Compound  Symmetry  Method  Excess of the smallest direct bandgap over the fundamental bandgap at the DD-r2SCANH level [eV]
Si2BP  I-42d, tetragonal  DD-r2SCANH  0.00
yttrium oxyselenide  I4/mmm, tetragonal  DD-r2SCANH with spin-orbit coupling  0.40